First-principles data

Crystal & Case & Theory & Remark & ΔE$_{ads}$ (negative means binding) [eV] \\
\hline
SiMe3(OMe) adsorbed on dried amorphous SiO2, with strained, exposed Si and 1.4 free OH per nm² & coverage 0.69 per nm², intact & RPA+rSE@PBEsol//r2SCAN+rVV10 & not checked against measurements; one small patch, and a learned potential made the glass; the surface is metastable, as it has a lower form & -1.52 \\
Hf(NEtMe)4 adsorbed on bare monoclinic HfO2(-111) & coverage 0.76 per nm², intact & ωB97M-V//r2SCAN+rVV10 & not checked against measurements & -4.17 \\
NbCl$_{5}$ on the hydroxylated (0001) face of alpha-phase Al$_{2}$O$_{3}$ bearing 15.3 bridging OH nm⁻² & coverage 0.73 per nm², intact & ωB97M-V//r2SCAN+rVV10 & not checked against measurements; a bond of the surface opens & -1.26 \\
Si$_{2}$Cl$_{6}$ on mono-H-terminated Si(100)-(2×1), both dimer atoms carrying one H each & coverage 0.85 per nm², intact & r2SCAN+rVV10 & not checked against measurements & -0.47 \\